First-principles data

Crystal; Space group; Case; Functional; Remark; Result
LaYNiCu; Amm2, orthorhombic; (010) face, slab thickness = 3.8 Å; DFT-PBEsol; -; density of states within about 0.2 eV of the Fermi level 1.055 states/eV per atom
β-thorium disilicide; -; -; DFT-PBEsol; -; "density of states within about 0.2 eV of the Fermi level 0.519 states/eV per atom; mean Fermi velocity 6.126 10⁵ m/s"
Ti2Fe; I4/mmm, tetragonal; -; rev-vdW-DF2; -; "density of states within about 0.2 eV of the Fermi level 1.181 states/eV per atom; mean Fermi velocity 2.427 10⁵ m/s"
Sm2Mo2C3; C2/m, monoclinic; -; DFT-r2SCAN; -; "density of states within about 0.2 eV of the Fermi level 0.883 states/eV per atom; spin polarisation near the Fermi level 56.63 %; largest spin moment on one atom 5.188 μB"
InGaAs2; R-3m, rhombohedral; (11-20) face, slab thickness = 3.9 Å; DFT-HSE06; doubtful; density of states within about 0.2 eV of the Fermi level 0.149 states/eV per atom
Fe5WSi4; P4/mmm, tetragonal; -; DFT-r2SCAN; -; density of states within about 0.2 eV of the Fermi level 0.252 states/eV per atom
Sc2ZrN3; Immm; (001) surface, 19.1 Å film; DFT-PBEsol; -; density of states within about 0.2 eV of the Fermi level 0.219 states/eV per atom
Sc5ZrAu4; P4/mmm, tetragonal; (110) face, slab thickness = 4.7 Å; DFT-HSE06; -; density of states within about 0.2 eV of the Fermi level 0.732 states/eV per atom
SrPtGe3; I4mm, tetragonal; (100) face, slab thickness = 6.7 Å; DFT-r2SCAN; doubtful; density of states within about 0.2 eV of the Fermi level 0.426 states/eV per atom
Pd2Al; I4/mmm, tetragonal; (101) face, slab thickness = 14.1 Å; DFT (LDA); doubtful; density of states within about 0.2 eV of the Fermi level 0.371 states/eV per atom
Y3Ag8; C2/m, monoclinic; (110) face, slab thickness = 7.6 Å; DFT-PBEsol; doubtful: the cells may differ in a second way, such as a distortion that only some of them made, so their differences needn't come from the stated change; density of states within about 0.2 eV of the Fermi level 0.643 states/eV per atom
LaSc5Zn4; -; (101) thin film, thickness t ≈ 10 Å (ordered-cell indices); rev-vdW-DF2; -; density of states within about 0.2 eV of the Fermi level 1.283 states/eV per atom